Simulation summary

Calculations on La2 Mn1 Pd9 [P4/mmm, tetragonal] with r²SCAN yield an electrons per atom (filled shells, Pd 4d) of 9.3 and a band centre from the Fermi level (filled shells, Pd 4d) of -2.54 eV.
With r²SCAN+rVV10, we obtain for C13H16Cl2N4O4S [P-1, triclinic] an electrons per atom (filled shells, C 2p) of 2.7, a band centre from the valence band top (filled shells, C 2p) of -5.29 eV, an electrons per atom (filled shells, H 1s) of 0.7, a band centre from the valence band top (filled shells, H 1s) of -5.40 eV, an electrons per atom (filled shells, O 2p) of 4.6 and a band centre from the valence band top (filled shells, O 2p) of -3.78 eV.